Computed values

With HSE06 hybrid DFT, we obtain for a Si vacancy near the interface of SiO2 on Si(001) under 1.5% biaxial compression (7.7 Å into the Si from interface 1, at a site bonded to 4 Si) (remark: one site in one model; one charge is only metastable; this method missed its lab check) a vertical charge transition level above the Si VBM (charge +2 → +1) of -0.13 eV, a Franck-Condon shift in the final state of the +2 → +1 charge transition of 0.18 eV, a vertical charge transition level above the Si VBM (charge +1 → +2) of -0.45 eV, a Franck-Condon shift in the final state of the +1 → +2 charge transition of 0.15 eV and a configuration coordinate displacement ΔQ for the +2/+1 transition of 2.2 amu^½ Å.